monoclinic ordered PtGe0.125Si0.875 (Pm) by GGA-PBEsol -> mean distance from Pt to its 10 nearest neighbours 2.675 Å
In3Ga3Sb2As4 (Cm) by PET-OMat-S (machine-learned potential) -> formation energy -0.20 eV/atom